DFT results

Q: What does HSE give for a vanadium substitutional on Si paired with a Be substitutional on Si in 4H-SiC (4H polytype, charge 0, spin 1/2, on the hexagonal site of Si and the quasi-cubic site of Si, about C1 symmetry, nucleus: V with 4 C at 1.85 to 1.97 Å, part of the defect, 4.45 Å from the atom with the most spin) (remark: not checked against measurements)?
A: The eQV_zz/h (⁵¹V) is -3.64 MHz and the asymmetry parameter of the electric-field-gradient (EFG) tensor is 0.65.